Computed values

[r²SCAN] diamond-cubic Ge (Fd-3m): energy of formation = 0.00 eV/atom
[r2SCAN+rVV10] KInO2 (R-3m): shear modulus = 57 GPa, Young's modulus = 144 GPa
[r2SCAN+rVV10 with HSE06 band edges] Ru(0001) on In2O3(110) (bixbyite structure): electron barrier = -0.221 eV
[r2SCAN with HSE06 band edges] Pd3Ti gate electrode on amorphous ZrO2 (remark: a learned potential made the glass; doubtful): hole barrier = 3.68 eV
[r²SCAN] Cr4Mn3Zn2SbS8 (P31m, No. 157): volume = 17.3 Å³/atom
[G0W0 with spin-orbit coupling] TiBa2O4 (P6_222, No. 180): theoretical band gap = 4.93 eV
[HSE06+SOC] junction between In0.25Ga0.75N and In0.125Ga0.875N grown on GaN(10−10): electron barrier from the first layer into the second = 0.285 eV, theoretical first layer's gap = 2.43 eV, theoretical second layer's gap = 2.77 eV
[r²SCAN] Pt3Ta on amorphous Al2O3 (remark: a learned potential made the glass): work function of the parted electrode = 4.79 eV, unrelaxed work of separation = 1.62 J/m²
[r²SCAN] Ti5Ge3/ZnS(001) Schottky contact: interface energy = 0.0343 J/m²
[r2SCAN+rVV10] Fe2O3(01-12) on top of trigonal GeO2(10-10): shortest distance across = 1.75 Å, interface dipole = -0.970 eV
[r2SCAN+rVV10 with HSE06 band edges] LiI(100)/KNdTe2(10-14) heterojunction (remark: 4f levels left out): valence offset (film less substrate) = -1.49 eV, conduction offset (film less substrate) = 1.88 eV
[r2SCAN+rVV10] Co2Si(100) on top of cubic CuI(110): shortest distance across = 2.34 Å, interface dipole = -0.571 eV
[r2SCAN+rVV10 with HSE06 band edges] AlF3(01-12)/HfO2(001) (Pbca) heterojunction: valence offset (film less substrate) = -3.32 eV, conduction offset (film less substrate) = 1.42 eV
[r2SCAN+rVV10 with HSE06 band edges] NaBr(100)/AgGaS2(101) heterojunction: valence offset (film less substrate) = -1.15 eV, conduction offset (film less substrate) = 1.91 eV
[r2SCAN+rVV10] ThSe(100) on top of Cs2O(0001): shortest distance across = 3.68 Å, interface dipole = 1.07 eV
[r2SCAN+rVV10] C2/c BiVO4(010) on Fd-3m Gd2Ti2O7(100): work of separation = 1.29 J/m², shortest distance across = 2.11 Å, interface dipole = 0.460 eV